Computed values

Crystal & Case & Theory & Remark & Shortest distance from the molecule's C to the surface's Cu [Å] & Shortest distance from the molecule's Ru to the surface's Cu [Å] & Elongation of the molecule's most stretched Ru-C bond on adsorption [%] & Net Bader charge of the adsorbed molecule [e] \\
\hline
bare copper(111) & tricarbonyl(trimethylenemethane)ruthenium adsorbed, A = 0.88 nm² per cell & r²SCAN+rVV10 & a lower, reacted state exists & 1.97 & 2.80 & 7 & -0.49 \\